DFT results

polar Pca2₁ phase of HfO₂ with 6.25 cat.% Be and compensating vacancies on 3.12% of O sites, fully relaxed (zero stress), one Hf₃₀Be₂O₆₂ SQS realization, single ferroelectric domain, Voigt axes 1 ∥ long lattice vector and 3 ∥ P counted from fluorite | LDA (remark: not checked against measurements) | elastic stiffness constant C44: 80 GPa | elastic stiffness constant C55: 77 GPa | elastic stiffness constant C66: 111 GPa
ferroelectric Pca21-phase ZrO₂ with uncompensated V_O (3.12% of O sites), Zr₃₂O₆₂ cell, single-domain (111) film at 0% equibiaxial strain, index 1 for the long axis and 3 for the direction of polarization with respect to fluorite | PBEsol (remark: not checked against measurements) | elastic stiffness constant C44: 81 GPa | elastic stiffness constant C55: 86 GPa | elastic stiffness constant C66: 122 GPa
Pca2₁ Hf₀.₅Zr₀.₅O₂ with 12.5% Ce on the cation sites, one Hf₁₄Zr₁₄Ce₄O₆₄ quasi-random supercell as a single-domain (001) film, equibiaxial strain of +2%, Voigt axes set with 1 on the long axis and 3 on the polarization vector counted from the fluorite structure | LDA (remark: not checked against measurements) | elastic stiffness constant C44: 81 GPa | elastic stiffness constant C55: 73 GPa | elastic stiffness constant C66: 101 GPa
o-HfO₂ (Pca2₁, polar), coherently strained (001) film, +1% biaxial, single ferroelectric domain, 1-axis long, 3-axis parallel to the fluorite-referenced polarization | LDA (remark: not checked against measurements) | elastic stiffness constant C44: 95 GPa | elastic stiffness constant C55: 96 GPa | elastic stiffness constant C66: 136 GPa
polar orthorhombic (Pca21) ZrO₂ with Sc on 12.5% of the cation sites and Nb on 12.5% of the cation sites, fully relaxed (zero stress), one Zr₂₄Sc₄Nb₄O₆₄ SQS realization, single ferroelectric domain, Voigt axes 1 ∥ long lattice vector and 3 ∥ P counted from fluorite | r2SCAN+rVV10 (remark: not checked against measurements) | elastic stiffness constant C44: 84 GPa | elastic stiffness constant C55: 84 GPa | elastic stiffness constant C66: 121 GPa
polar orthorhombic (Pca21) ZrO₂ with Mg on 3.12% of the cation sites and Ta on 6.25% of the cation sites, fully relaxed (zero stress), one Zr₂₉Ta₂MgO₆₄ SQS realization, single ferroelectric domain, Voigt axes 1 ∥ long lattice vector and 3 ∥ P counted from fluorite | HSE06 (remark: not checked against measurements) | elastic stiffness constant C44: 88 GPa | elastic stiffness constant C55: 78 GPa | elastic stiffness constant C66: 117 GPa
polar Pca2₁ phase of HfO₂ with 3.12 cat.% Ca and compensating vacancies on 1.56% of O sites, one Hf₃₁CaO₆₃ quasi-random supercell as a single-domain (001) film, equibiaxial strain of 0%, Voigt axes set with 1 on the long axis and 3 on the polarization vector counted from the fluorite structure | r2SCAN+rVV10 (remark: not checked against measurements) | elastic stiffness constant C44: 93 GPa | elastic stiffness constant C55: 90 GPa | elastic stiffness constant C66: 128 GPa
polar Pca2₁ phase of ZrO₂ with 3.12 cat.% Ba and compensating vacancies on 1.56% of O sites, one Zr₃₁BaO₆₃ quasi-random supercell as a single-domain (111) film, equibiaxial strain of +2%, Voigt axes set with 1 on the long axis and 3 on the polarization vector counted from the fluorite structure | LDA (remark: not checked against measurements) | elastic stiffness constant C44: 77 GPa | elastic stiffness constant C55: 70 GPa | elastic stiffness constant C66: 100 GPa
Al-doped polar orthorhombic (Pca2_1) Hf₀.₅Zr₀.₅O₂ with Al on 6.25% of cation sites, compensating vacancies on 1.56% and uncompensated vacancies on 1.56% of the O sites, fully relaxed (zero stress), one Hf₁₅Zr₁₅Al₂O₆₂ SQS realization, single ferroelectric domain, Voigt axes 1 ∥ long lattice vector and 3 ∥ P counted from fluorite | PBEsol (remark: not checked against measurements) | elastic stiffness constant C44: 67 GPa | elastic stiffness constant C55: 61 GPa | elastic stiffness constant C66: 104 GPa
polar orthorhombic Hf₀.₅Zr₀.₅O₂ whose cation sites are 6.25% Ga and 6.25% Sc, with 3.12% of the O sites vacant to compensate, fully relaxed (zero stress), one Hf₁₄Zr₁₄Ga₂Sc₂O₆₂ SQS realization, single ferroelectric domain, Voigt axes 1 ∥ long lattice vector and 3 ∥ P counted from fluorite | HSE06 (remark: not checked against measurements; the polar phase is strongly distorted; a more distorted form of the stress-free polar phase is lower) | elastic stiffness constant C44: 74 GPa | elastic stiffness constant C55: 55 GPa | elastic stiffness constant C66: 92 GPa
polar orthorhombic (Pca21) Hf0.5Zr0.5O2 with Ge on 3.12% of the cation sites and uncompensated vacancies on 1.56% of the O sites, stress-free, one quasi-random Zr16Hf15GeO63 cell, single domain, axis 1 the long one and 3 along the polarization as counted from fluorite | PBEsol (remark: not checked against measurements) | elastic stiffness constant C44: 82 GPa | elastic stiffness constant C55: 82 GPa | elastic stiffness constant C66: 114 GPa
polar Pca2₁ phase of Hf₀.₅Zr₀.₅O₂ with 3.12 cat.% Zn and compensating vacancies on 1.56% of O sites, one Zr₁₆Hf₁₅ZnO₆₃ quasi-random supercell as a single-domain (001) film, equibiaxial strain of +2%, Voigt axes set with 1 on the long axis and 3 on the polarization vector counted from the fluorite structure | PBEsol (remark: not checked against measurements) | elastic stiffness constant C44: 74 GPa | elastic stiffness constant C55: 63 GPa | elastic stiffness constant C66: 93 GPa